First-principles data

Within DD-PBE0 on HSE06 geometries, the point defect Coᵢ in monoclinic hafnium(IV) oxide (charge +3, spin 1, about Ci symmetry, nucleus: Hf with 7 O at 2.03 to 2.24 Å, 3.0 Å from the atom with the most spin, mean of 2 alike) (remark: hardly checked against measurements for such a metal; the isotropic part lacks core polarization) is found to have an isotropic hyperfine coupling constant of ¹⁷⁷Hf of 7.08 MHz and an axial part (A∥ − A_iso)/2 of the ¹⁷⁷Hf hyperfine tensor of 0.61 MHz.